- zirconium tungsten silicide Zr$_2$WSi$_6$ in C222: SevenNet-0 (machine-learned potential) formation energy from the elements -0.52 eV/atom
- Sc-Al-Ga compound Sc$_4$AlGa$_3$ in Cm, pressurized to 5 GPa: PET-OMAD-S (machine-learned potential) atomic volume 17.9 Å3/atom
- barium lanthanum tantalum oxide Ba$_2$LaTaO$_6$ in C2/m: AM05 calculated energy gap 3.54 eV
- CaFeOTe in P2$_1$/m: HSE06 highest Γ-point phonon frequency of the simulation cell 527.5 cm⁻¹